r2SCAN gives TlPbI3 [Pm-3m] an electron effective mass of 0.17 electron masses.
PBEsol predicts that Sr2AlNbO6 [P4/mmm] (remark: doubtful) has an electron effective mass of 0.40 electron masses.
r2SCAN+D3(BJ) predicts that Ga5NP3As [Imm2] has an electron effective mass of 0.13 electron masses.
LDA gives BiGe2SbTe5 [P3m1] (remark: doubtful: the gap is so narrow that the bands may be inverted) an electron effective mass of 0.05 electron masses.
LDA+U gives CrMoO6 [Pm] (remark: doubtful) an electron effective mass of 1.38 electron masses.
r2SCAN gives Ba2SnZrO6 [P4/mmm] an electron effective mass of 0.33 electron masses.
r2SCAN gives SrCaHfZrO6 [F-43m] (under an applied pressure of 6 GPa) an electron effective mass of 0.50 electron masses.
LDA gives Pb4Cd4S7Se [Cm] an electron effective mass of 0.70 electron masses.
rSCAN gives B4 MgS an electron effective mass of 0.27 electron masses.
GLLB-SC predicts that Rb2S3 [Cmc21] (biaxially strained by +0.5% in the (100) plane) has an electron effective mass of 0.75 electron masses.
r2SCAN predicts that InSc3N4 [Pmm2] (+2% biaxial strain in the (001) plane) (remark: doubtful) has an electron effective mass of 0.78 electron masses.
PBE+U gives CdMn2ZnTe4 [Cm] an electron effective mass of 0.10 electron masses.
PBE predicts that LiAgTa2O6 [R3] (biaxially strained by -0.5% in the (0001) plane) has an electron effective mass of 0.87 electron masses.
r2SCAN gives Mg6S4SeTe [P3m1] an electron effective mass of 0.26 electron masses.
In the lab, SiO2 (amorphous) shows an electron mass of 0.5 m_e (film, tunnelling effective mass, thermally grown thin oxide, Fowler-Nordheim tunnelling). r2SCAN predicts that α-quartz SiO2 [P3221] (+0.5% biaxial strain in the (0001) plane) (remark: doubtful: the differences between the cells may be largely numerical noise or rounding) has an electron effective mass of 0.50 electron masses.
PBEsol gives In3AlN4 [Cm] an electron effective mass of 0.07 electron masses.